At the r²SCAN level, SnGe5SeTe5 (Cm) (+3% uniaxial strain along [001]) (remark: doubtful: the cells may differ in a second way, such as a distortion that only some of them made, so their differences needn't come from the stated change) shows a me* of 0.20 mₑ.

At the PBEsol level, MgC2 (magnesium acetylide) (P42/mnm) (+1.5% biaxial strain in the (110) plane) shows a computed E_gap of 2.41 eV.

According to AM05, BaCuCrAs2 (I-4m2) (spins parallel) has a net magnetic moment μ of 0.59 μB per atom.

At the MACE-MPA-0 (machine-learned potential) level, TlKIn2O2 (Cm) (remark: without LO-TO splitting) shows a highest Γ-point phonon frequency of 350 cm⁻¹.